Simulation summary

We ran DFT (PBE) on MgY2Te4 in P-6m2, hexagonal (remark: doubtful) and found that its mean high-frequency relative permittivity is 6.918 and its n_∞ (orientational average) is 2.630. When hexagonal CdS (+1.5% biaxial strain in the (0001) plane) is calculated with DFT (PBEsol) (remark: doubtful), the mean high-frequency relative permittivity is 6.470 and the n_∞ (orientational average) is 2.544. In experiments on unstrained CdS (P63mc), the electronic permittivity is 5.26 and the refractive index is 2.6 (at 500 nm, 298 K).